Simulation summary

Ba3In4O9 (space group No. 155) | DD-r2SCANH with spin-orbit coupling | DD-r²SCANH E_g(min. direct) − E_g(fundamental) 0.00 eV
RuSnSi2As5 (space group No. 29) | r2SCAN+rVV10 | mass density 5.87 g cm⁻³ | formation energy ΔE_cp relative to the most competing phases 78 meV atom⁻¹ | E_coh 4.06 eV/atom | density of states at the Fermi level 0.11 per eV per atom
Sm2MoMn2FeGe4 (space group P-4m2), (001) surface | r²SCAN | surface energy γ 1.41 J m-2
TiWO4 (space group No. 10) | r2SCAN+U | E_f -2.63 eV/atom
LiBH4 (space group P42/m) | r²SCAN | mass density 0.70 g cm⁻³ | formation energy ΔE_cp relative to the most competing phases 19 meV atom⁻¹ | E_coh 3.21 eV/atom; vs experiment: LiBH4 (Pnma): density 660 kg/m³, or 0.66 g/cm³ (298 K)
tau-manganese aluminum, double counting: fixed, bands: pbesol, kelvin: 600 | PBEsol+DMFT at 600 K with a fixed double counting, paramagnetic | calculated paramagnetic-phase band gap from dynamical mean-field theory 0.0 eV | largest long-lived local moment of the paramagnet along a single axis from dynamical mean-field theory 2.60 μB | maximum DMFT instantaneous local moment √⟨m_z²⟩ 2.99 μB
BeB2C4 (space group No. 8) | HSE06 | calculated minimum direct band gap 1.12 eV
vanadium(III) oxyfluoride (space group No. 19) | r2SCAN+U | calculated band-gap energy 0.65 eV